Simulation summary

TaAs (I41md), free-standing 1.17 nm thick (001) film, 8 atomic layers, unlike faces with the top one Ta-terminated by PBEsol on rescaled r2SCAN geometries (remark: a lower magnetic state may have been missed) -> density of states at the Fermi level 0.561 states/(eV atom)
metallic rhodium (Fm-3m), suspended (110)-oriented film, 1.21 nm in thickness,, 9 monolayers by PBEsol on rescaled r2SCAN geometries (remark: functionals differ widely on its moments) -> density of states at the Fermi level 1.56 states/(eV atom)
titanium mononitride (Fm-3m), randomly distributed Cl_N substitutional defects, N-site fraction 24%, overall site fraction 12.0/100 by PBEsol -> density of states at the Fermi level 0.51 states/(eV atom)
ruthenium metal (P6_3/mmc), freestanding 0.94-nm-diameter nanowire oriented along the [2-1-10] direction, 14-atom repeat unit by r2SCAN (remark: magnetic here, unlike the bulk, perhaps spuriously; functionals differ widely on its moments; its moments gain little, and may vanish with more k-points) -> density of states at the Fermi level 1.06 states/(eV atom)
scandium trialuminide (Pm-3m), H atoms randomly occupying interstitial sites, 2.9 per 100 lattice sites, initial site selected by a machine-learning potential by LDA on PBEsol geometries (remark: the interstitials may not be on their most stable site) -> density of states at the Fermi level 0.33 states/(eV atom)
copper (Fm-3m), suspended (110)-oriented film, 1.77 nm in thickness,, 14 monolayers by RPBE on rescaled r2SCAN geometries -> density of states at the Fermi level 0.313 states/(eV atom)
nickel monosilicide (Pnma), suspended (001)-oriented film, 0.84 nm in thickness,, 12 atomic layers, Si termination top and bottom, bulk-truncated d12(Si–Ni) = 0.59 Å, ordered F adatoms (5.9 nm⁻²) on the top face only by PBEsol on rescaled r2SCAN geometries -> density of states at the Fermi level (per atom of the conductor) 0.439 states/(eV atom)
dipalladium silicide (P-62m), randomly distributed Pd vacancies, Pd-site fraction 18%, overall site fraction 12.2/100 by PBEsol (remark: a cell changed shape, which a film might not allow) -> density of states at the Fermi level 0.24 states/(eV atom)
cobalt disilicide (Fm-3m), suspended (111)-oriented film, 2.45 nm in thickness,, slab of 24 atomic layers cleaved to leave Si 0.77 Å above the underlying Co plane on each face by r2SCAN -> density of states at the Fermi level 0.442 states/(eV atom)
tantalum disilicide (P6_222), randomly distributed Si_Ta substitutional defects, Ta-site fraction 10%, overall site fraction 3.2/100 by r2SCAN on PBEsol geometries (remark: many defects may have changed form on relaxing) -> density of states at the Fermi level 0.30 states/(eV atom)
iridium (Fm-3m), suspended (111)-oriented film, 1.11 nm in thickness,, 5 layers of atoms, upper face decorated with ordered chlorine adatoms at an areal density of 7.8 nm⁻² by PBEsol on rescaled r2SCAN geometries -> density of states at the Fermi level (per atom of the conductor) 1.13 states/(eV atom)
IrAl (Pm-3m), free-standing 1.85 nm diameter [100] nanowire, 60 atoms per repeat, as Al30Ir30 by r2SCAN -> density of states at the Fermi level 0.335 states/(eV atom)